DFT results

α-cristobalite SiO₂(101) slab bearing 4.9 single silanols (≡Si-OH) per square nanometer of surface, band of the Si-O stretch of OH bonded to Si (mixed with the motion of the slab's own bonds; the lower in wavenumber of 2 such; 2 modes per cell) at the reacting site after the step O-H* + SiMe3(NEt2) → O-SiMe2(NEt2)* + CH4, in-plane cell area of 1.6 nm²
functional: r²SCAN+rVV10
remark: the product may have lower forms
mean internuclear distance r of the bonds taking part in the stretch: 1.629 Å
Cartesian IFC between the bonded atoms in the bond direction: 26.2 eV/Å²
proportion of the band due to the named motion: 66 %

β-Si₃N₄(0001) (NH₂: 6.0 nm⁻², NH: 6.0 nm⁻²), band of the N-H stretch of hydrogen-bonded NH2 bonded to Hf and Si (the higher in wavenumber of 2 such; one mode per cell) at the reacting site before the step N-H* + N-Hf(NH2)3* → (N)2Hf(NH2)2* + NH3 (earlier: HfCl4 binds at N-H and loses Cl as HCl, then NH3 replaces the grafted group's Cl with NH2, releasing HCl (three times)), in-plane cell area of 1.5 nm²
functional: r²SCAN+rVV10
mean internuclear distance r of the bonds taking part in the stretch: 1.021 Å
Cartesian IFC between the bonded atoms in the bond direction: 37.7 eV/Å²
hydrogen-bonding distance r(H···N): 2.06 Å

bare Ru(0001) surface, band of the C-H stretch of CH2 bonded to three Ru (the lower in wavenumber of 2 such; one mode per cell) at the reacting site after the step Me* → CH2* + H* (earlier: Me is adsorbed alone), in-plane cell area of 1.0 nm²
functional: PBEsol
remark: the product may have lower forms
mean internuclear distance r of the bonds taking part in the stretch: 1.238 Å

otherwise H-covered Si(110), band of the Si-H stretch of SiH3 bonded to Si (the higher in wavenumber of 2 such; one mode per cell) at the reacting site after the step SiH3CH3(g) → SiH3* + CH3* (at two bonded surface atoms (bare Si and bare Si)), 1.3 nm² cell
functional: r²SCAN+rVV10
remark: the product may have lower forms
mean internuclear distance r of the bonds taking part in the stretch: 1.480 Å
Cartesian IFC between the bonded atoms in the bond direction: 17.0 eV/Å²

hydroxylated monoclinic HfO2(-111), with 2.3 terminal OH and 2.3 bridging OH per nm², band of the Hf-O stretch of O bonded to two Hf and Ru (mixed with the antisymmetric Hf-O stretch of O bonded to three Hf and Ru; Ru-O stretch of O bonded to two Hf and Ru; the higher in wavenumber of 2 such; one mode per cell) at the reacting site after the step O-H* + RuCp2 → O-Ru(C5H5)* + CpH, 1.3 nm² cell
functional: r²SCAN+rVV10
remark: the product may have lower forms
mean internuclear distance r of the bonds taking part in the stretch: 2.047 Å
Cartesian IFC between the bonded atoms in the bond direction: 9.3 eV/Å²